Calculated properties

Calculations on Cr on In's site in zinc-blende InP [F-43m] (neutral, 3 unpaired electrons, 1e20 defects/cm³) with HSE06 (partly with r2SCAN force constants) + T-matrix and Boltzmann transport (remark: the same calculation in r2SCAN missed its lab check; leaves out scattering by the defect's spin or reorientation; rough, as its electronic state depends on the k-points; rough, as an atom is too loosely held to be harmonic) yield an avg. phonon-defect scattering rate (ΔIFC only, f = 0.5 THz) of 45 ns⁻¹, an avg. phonon-defect scattering rate (ΔIFC only, f = 1 THz) of 210 ns⁻¹, an avg. phonon-defect scattering rate (ΔIFC only, f = 1.5 THz) of 51 ns⁻¹, an avg. phonon-defect scattering rate (ΔIFC only, f = 2 THz) of 37 ns⁻¹ and an avg. phonon-defect scattering rate (ΔIFC only, f = 3 THz) of 21 ns⁻¹.
With PBEsol (partly with r2SCAN force constants) + T-matrix and Boltzmann transport, we obtain for a sulfur atom occupying an antimony lattice site (S_{Sb}) in aluminum antimonide [No. 216] (charge +1, no free-carrier scattering, 1e20 defects/cm³) (remark: the same calculation in r2SCAN missed its lab check on dopants that give free carriers; the defect's scattering is probably a little low) an avg. phonon-defect scattering rate (ΔIFC only, f = 0.5 THz) of 0.0033 ns⁻¹, an avg. phonon-defect scattering rate (ΔIFC only, f = 1 THz) of 0.15 ns⁻¹, an avg. phonon-defect scattering rate (ΔIFC only, f = 1.5 THz) of 5.3 ns⁻¹, an avg. phonon-defect scattering rate (ΔIFC only, f = 2 THz) of 45 ns⁻¹ and an avg. phonon-defect scattering rate (ΔIFC only, f = 3 THz) of 57 ns⁻¹.
With HSE06 (partly with r2SCAN force constants) + T-matrix and Boltzmann transport, we obtain for a cadmium atom occupying a silicon lattice site (Cd_{Si}) in β-silicon nitride (charge -2, no free-carrier scattering, 1e20 defects/cm³) (remark: the same calculation in r2SCAN missed its lab check on dopants that give free carriers; the defect's scattering is probably a little low; this method makes the pure crystal's conductivity far too high) an avg. phonon-defect scattering rate (ΔIFC only, f = 2 THz) of 2.5 ns⁻¹, an avg. phonon-defect scattering rate (ΔIFC only, f = 3 THz) of 41 ns⁻¹, an avg. phonon-defect scattering rate (ΔIFC only, f = 4 THz) of 100 ns⁻¹, an avg. phonon-defect scattering rate (ΔIFC only, f = 6 THz) of 300 ns⁻¹, an avg. phonon-defect scattering rate (ΔIFC only, f = 8 THz) of 200 ns⁻¹ and an avg. phonon-defect scattering rate (ΔIFC only, f = 12 THz) of 150 ns⁻¹.
With HSE06 (partly with r2SCAN force constants) + T-matrix and Boltzmann transport, we obtain for interstitial C in MgO [Fm-3m] (charge +4, no free-carrier scattering, 1e20 defects/cm³) (remark: the same calculation in r2SCAN missed its lab check on dopants that give free carriers; the defect's scattering is probably a little low) an avg. phonon-defect scattering rate (ΔIFC only, f = 2 THz) of 12 ns⁻¹, an avg. phonon-defect scattering rate (ΔIFC only, f = 3 THz) of 52 ns⁻¹, an avg. phonon-defect scattering rate (ΔIFC only, f = 4 THz) of 170 ns⁻¹, an avg. phonon-defect scattering rate (ΔIFC only, f = 6 THz) of 250 ns⁻¹, an avg. phonon-defect scattering rate (ΔIFC only, f = 8 THz) of 320 ns⁻¹ and an avg. phonon-defect scattering rate (ΔIFC only, f = 12 THz) of 370 ns⁻¹.
Calculations on a tungsten atom occupying an indium lattice site (W_{In}) in indium gallium zinc oxide [No. 160] (ordered model, charge +2, 1 unpaired electron, no free-carrier scattering, 1e20 defects/cm³) with r2SCAN + T-matrix and Boltzmann transport (remark: this method missed its lab check on dopants that give free carriers; the defect's scattering is probably a little low; leaves out scattering by the defect's spin or reorientation; the change in the bonds probably reaches beyond the atoms calculated; the real, disordered material conducts heat much less well) yield an avg. phonon-defect scattering rate (ΔIFC only, f = 0.5 THz) of 0.050 ns⁻¹, an avg. phonon-defect scattering rate (ΔIFC only, f = 1 THz) of 0.91 ns⁻¹, an avg. phonon-defect scattering rate (ΔIFC only, f = 1.5 THz) of 8.0 ns⁻¹, an avg. phonon-defect scattering rate (ΔIFC only, f = 2 THz) of 80 ns⁻¹, an avg. phonon-defect scattering rate (ΔIFC only, f = 3 THz) of 60 ns⁻¹ and an avg. phonon-defect scattering rate (ΔIFC only, f = 4 THz) of 93 ns⁻¹.
With r2SCAN + T-matrix and Boltzmann transport, we obtain for a chromium atom occupying a gallium lattice site (Cr_{Ga}) in monoclinic gallium oxide (octahedral Ga site, charge +1, 2 unpaired electrons, no free-carrier scattering, 1e20 defects/cm³) (remark: this method missed its lab check on dopants that give free carriers; the defect's scattering is probably a little low; leaves out scattering by the defect's spin or reorientation; the change in the bonds probably reaches beyond the atoms calculated) an avg. phonon-defect scattering rate (ΔIFC only, f = 1.5 THz) of 2.3 ns⁻¹, an avg. phonon-defect scattering rate (ΔIFC only, f = 2 THz) of 10 ns⁻¹, an avg. phonon-defect scattering rate (ΔIFC only, f = 3 THz) of 49 ns⁻¹, an avg. phonon-defect scattering rate (ΔIFC only, f = 4 THz) of 36 ns⁻¹ and an avg. phonon-defect scattering rate (ΔIFC only, f = 6 THz) of 39 ns⁻¹.
With HSE06 (partly with r2SCAN force constants) + T-matrix and Boltzmann transport, we obtain for silicon at an interstitial site (Si_{i}) in corundum (alumina) (charge +2, no free-carrier scattering, 1e20 defects/cm³) (remark: the same calculation in r2SCAN missed its lab check on dopants that give free carriers; the defect's scattering is probably a little low) an avg. phonon-defect scattering rate (ΔIFC only, f = 2 THz) of 3.1 ns⁻¹, an avg. phonon-defect scattering rate (ΔIFC only, f = 3 THz) of 18 ns⁻¹, an avg. phonon-defect scattering rate (ΔIFC only, f = 4 THz) of 82 ns⁻¹, an avg. phonon-defect scattering rate (ΔIFC only, f = 6 THz) of 380 ns⁻¹, an avg. phonon-defect scattering rate (ΔIFC only, f = 8 THz) of 300 ns⁻¹ and an avg. phonon-defect scattering rate (ΔIFC only, f = 12 THz) of 280 ns⁻¹.
With r2SCAN + T-matrix and Boltzmann transport, we obtain for Pb on In's site in zinc-blende InAs [F-43m] (charge +1, no free-carrier scattering, 1e20 defects/cm³) (remark: this method missed its lab check on dopants that give free carriers; the defect's scattering is probably a little low; the host's gap nearly or wholly closes in this functional) an avg. phonon-defect scattering rate (ΔIFC only, f = 0.5 THz) of 0.0049 ns⁻¹, an avg. phonon-defect scattering rate (ΔIFC only, f = 1 THz) of 0.16 ns⁻¹, an avg. phonon-defect scattering rate (ΔIFC only, f = 1.5 THz) of 9.4 ns⁻¹ and an avg. phonon-defect scattering rate (ΔIFC only, f = 2 THz) of 4.8 ns⁻¹.